Computed values

Q: What does DFT (PBEsol) give for Co2Cu5 in Immm?
A: The E_f is 0.15 eV per atom.

Task: estimate the DFT (r2SCAN) result for As substituting for Ge (site 4 of 5) in Ge5C in P-3m1 (1 in 40).
Answer: calculated ε(lowest unoccupied) − ε(highest occupied) 0.000 eV

Task: estimate the DFT (r2SCAN) result for the Ca4FeO5(001) surface in I4/m (9.4 Å film) (remark: doubtful: the run may have ended in a false, metastable or unconverged electronic or spin state).
Answer: electronic DOS in a window of about ±0.2 eV centered on the Fermi energy 0.363 states/eV per atom and spin polarisation in the vicinity of the Fermi level -100 %

Task: estimate the hybrid DFT (HSE06) result for a neutral Te-on-Se antisite (site 1 of 2) in Cd4SSe2Te in Pma2 (32-atom cell).
Answer: calculated width of the largest electronic gap close to EF 1.323 eV and calculated ε(lowest unoccupied) − ε(highest occupied) 1.323 eV

Q: What does DFT (r2SCAN) give for MgCdHgS3 in Cm?
A: The calculated width of the largest electronic gap close to EF is 1.437 eV and the calculated ε(lowest unoccupied) − ε(highest occupied) is 1.437 eV.

Task: estimate the vdW-DF3-opt1 result for dicalcium cuprate in Immm.
Answer: electronic DOS in a window of about ±0.4 eV centered on the Fermi energy 0.130 states/eV per atom

Q: What does OFR2 give for W substituting for vanadium (site 1 of 2) in TaV3Mo4 in Pmmm (1 in 12)?
A: The electronic DOS in a window of about ±0.4 eV centered on the Fermi energy is 0.793 states/eV per atom.

Task: estimate the HISS result for Ta2Nb2Cr3 in P3m1.
Answer: calculated band gap 0.00 eV

Q: What does DFT (LDA) give for the (001) surface of AmP in Fm-3m (8.4 Å film)?
A: The electron work function is 3.85 eV.

Q: What does PET-OMAD-S (machine-learned potential) give for the Ca2Ag(110) surface in Pnma (5.3 Å film)?
A: The surface energy per unit area is 0.51 J/m2.

Task: estimate the DFT (LDA) result for Sc5GeS5 in C2/m.
Answer: electronic DOS in a window of about ±0.4 eV centered on the Fermi energy 0.227 states/eV per atom

Task: estimate the MACE-MPA-0 (machine-learned potential) result for a neutral vacancy on the Na sublattice in NaCu4S4 in P-3m1 (36-atom cell, from the pure elements).
Answer: formation enthalpy 1.79 eV

Q: What does PET-OMat-S (machine-learned potential) give for the Li3SmBi2(10-10) surface in P-3m1 (8.1 Å film)?
A: The surface energy per unit area is 0.72 J/m2.

Q: What does r²SCAN+SOC give for the LuZnSn2(100) surface in P4/nmm (4.3 Å film)?
A: The calculated band gap is 0.00 eV.

Q: What does DFT (PBEsol) give for the (10-10) surface of V2W7 in P-3m1 (11.4 Å film)?
A: The electronic DOS in a window of about ±0.2 eV centered on the Fermi energy is 0.668 states/eV per atom.

Q: What does hybrid DFT (HSE06) give for Hg2SrZnO4 in P2/m?
A: The cell volume per atom is 16.7 Å3/atom.

Task: estimate the SevenNet-l3i5+D3(BJ) (machine-learned potential) result for Ca4Bi2O in I4/mmm.
Answer: cell volume per atom 25.8 Å3/atom

Q: What does r²SCAN+D3(BJ) give for a neutral Te-on-Nb antisite in NbTe5 in Cmcm (36-atom cell)?
A: The average displacement of first-nearest-neighbor atoms away from the defect site is 0.174 Å and the largest atomic shift in the host crystal is 0.285 Å.

Task: estimate the BEEF-vdW result for Ga substituting for In (site 3 of 6) in In6AsSb5 in P1 (1 in 18) (remark: doubtful: it includes the strain energy of another functional's geometry).
Answer: substitution energy -0.12 eV

Task: estimate the HLE16 result for Hg substituting for In in YSc2InN4 in Imma (1 in 4).
Answer: net magnetic moment of the simulation cell (spin only) 1.004 μ_B and maximum spin magnetic moment on a single atom 0.173 μ_B

Task: estimate the HISS result for a neutral Si-on-Bi antisite defect in a sheet of SiBiTe3 (30-atom cell).
Answer: ionization energy 5.37 eV

Task: estimate the vdW-DF-cx result for Cu substituting for Nb in niobium monosulfide in P3m1 (1 in 18) (remark: doubtful: it includes the strain energy of another functional's geometry).
Answer: substitution energy 1.60 eV

Q: What does CAM-B3LYP give for ordered Mg0.25Zn0.75InAsSe in R3m (remark: doubtful: it includes the strain energy of another functional's geometry)?
A: The ΔH_mix relative to ZnInAsSe (R3m) and MgInAsSe (R3m) is 1.726 meV atom⁻¹.

Q: What does DFT (r2SCAN) give for ordered Zr2N2Te0.75Se0.25 in Imm2?
A: The cell volume per atom is 16.4 Å3/atom.

Q: What does DFT (PBEsol) give for a neutral vacancy on the Pt sublattice (9-fold site) in Pt2GeSi2 in P-1 (30-atom cell)?
A: The electronic DOS in a window of about ±0.4 eV centered on the Fermi energy is 0.340 states/eV per atom.

Task: estimate the hybrid DFT (HSE06) result for the BaIrGe(100) surface in P4/nmm (10.5 Å film).
Answer: electron work function 2.53 eV

Task: estimate the DFT (PBEsol) result for a neutral Nb-on-Ru antisite defect (next to 1 Nb, 3 Ta and 4 Ti) in Ti3Ta2NbRu6 in P-3m1 (36-atom cell, from the pure elements).
Answer: formation enthalpy -0.09 eV

Task: estimate the PBEsol+D3(BJ) result for the KBiSe2(11-20) surface in R3m (6.3 Å film) (remark: doubtful: it includes the strain energy of another functional's geometry).
Answer: surface energy per unit area 0.80 J/m2

Q: What does BEEF-vdW give for AgCu2Al in P4mm?
A: The electronic DOS in a window of about ±0.4 eV centered on the Fermi energy is 0.262 states/eV per atom.

Task: estimate the PBEsol+DMFT result for BaNiAuP in P4/nmm.
Answer: long-time d-shell moment in the paramagnet (maximum over sites) 0.087 μ_B, largest instantaneous d-shell magnetic moment 0.991 μ_B and quasiparticle mass enhancement factor m*/mb 1.157

Task: estimate the DFT (PBEsol) result for BiSb3Ge2O10 in P1.
Answer: cell volume per atom 14.3 Å3/atom

Q: What does DFT (r2SCAN) give for Sb substituting for As in CaMgAsO4F in C2/c (1 in 4)?
A: The substitution energy is 1.23 eV.